Computed values

aqueous [Co(C2H3O2)(H2O)5]⁺, octahedral, quartet, ligand bound by 1 carboxyl O; ligand, in any protonation state: acetate by ωB97M-V/SMD//B3LYP-D4 with no outer waters → WBI(Co–O_carboxyl) 0.21, smallest Co–O(water) Wiberg bond index (WBI) 0.15, max Wiberg BO for Co–aqua bonds 0.17